First-principles data

r2SCAN+rVV10 predicts that NiMo5 (C2/m) has a mean density of states in a window of roughly ±0.2 eV centred on EF of 0.791 states/eV per atom.
r2SCAN-L gives Pd2HfSe6 (C2/m) (lattice parameters set to PtPd2Se6 values) a mean density of states in a window of roughly ±0.2 eV centred on EF of 0.369 states/eV per atom.
HSE06+D3 predicts that Ga4Al4Se7S (P3m1) (at 3 GPa) has a cell volume per atom of 23 Å³ per atom.
HSE06+D3(BJ) gives Sn3HfS8 (P3m1) (lattice parameters set to TiSn3S8 values) a calculated lowest direct bandgap of 2.454 eV.